Calculated properties

r2SCAN run on HfNi2Cd3 (Fd-3m, #227) finished: calculated electronic band gap = 0.00 eV
r2SCANh run on In7Al8IrO24 (P-3m1, #164) finished: calculated electronic band gap = 2.47 eV
HSE06 run on CaB2C2 (P4/mbm, #127) finished: calculated electronic band gap = 0.00 eV
SCAN run on Nb2Mn4Si5 (Ibam, #72) finished: calculated electronic band gap = 0.00 eV